First-principles data

compound	system	method	¹⁴N isotropic hyperfine coupling constant [MHz]	nitrogen-14 anisotropic hyperfine parameter (A∥ − a)/2 [MHz]	C_Q(¹⁴N) [MHz]	atomic spin population (Voronoi partitioning) [electrons]
beta-silicon nitride	B substitutional on Si paired with a C substitutional on Si, charge 0, spin 1/2, about C1 symmetry, nucleus: N with 3 Si at 1.74 to 1.75 Å, 2.76 Å from the atom with the most spin	PBEsol on HSE06 geometries	5.34	4.93	-1.59	0.092